DFT results

Task: estimate the LDA result for ordered Ga0.5Al0.5N (P3m1, trigonal).
Answer: E − E(Pmn21) 3.14 meV/atom

Task: estimate the PBEsol result for Al2RuFeO6 (R3, rhombohedral) (remark: doubtful).
Answer: net magnetic moment μ 0.3 μ_B/atom